First-principles data

Ag2MnSnS4 (space group Pmn21) by DFT-r2SCAN → shear modulus μ 14.3 GPa, elastic modulus (E) 39.5 GPa, transverse contraction ratio 0.38, ρ_calc 4.55 g/cm³, B 55.8 GPa, elastic anisotropy (universal index) 0.39 [expt.: density 4.574 g/cm³ (agmantinite, orthorhombic, calculated from X-ray cell)]
monoclinic CsTe₄ (space group P2₁/c, no. 14) by r2SCAN+rVV10 → shear modulus μ 7.7 GPa, elastic modulus (E) 20.2 GPa, transverse contraction ratio 0.31, ρ_calc 5.27 g/cm³, B 17.5 GPa, elastic anisotropy (universal index) 2.2